Simulation summary

When a sheet of WHfTe4 (on the lattice of WMoTe4) is calculated with LDA, the work function φ is 5.0 eV.